* p(2×2)-O/Ir(111) (0.25 ML, fcc hollow), N atom (bonded to 2 N, and to Ir of the surface) of intact adsorbed benzotriazole, 0.98 nm⁻² coverage: PBEsol ΔSCF on r2SCAN+rVV10 geometries (remark: not checked against measurements) core-level N 1s binding-energy shift (relative to N bonded to 2 N in gaseous benzotriazole, after adding the adsorbate-free surface's work function) 0.36 eV